* alpha-quartz SiO2 (P3221), Ge on Si's site next to interstitial Li, in its lowest form at each charge: hybrid DFT (HSE06) (remark: not checked against measurements) formation energy change ΔE_form at the VBM for defect charge +1 and a -1.5% hydrostatic change in cell volume 18 meV, formation energy change ΔE_form at the VBM for defect charge +1 and a +1.5% hydrostatic change in cell volume -11 meV, strain-induced shift in formation energy under -2% in-plane biaxial strain on (001), q = +1, EF = E_VBM 61 meV, strain-induced shift in formation energy under +2% in-plane biaxial strain on (001), q = +1, EF = E_VBM -26 meV, change in defect formation energy at -1% strain under uniaxial stress along [100] for charge state +1, most favorable orientation, Fermi level at the VBM 2 meV, change in defect formation energy at +1% strain under uniaxial stress along [100] for charge state +1, most favorable orientation, Fermi level at the VBM -9 meV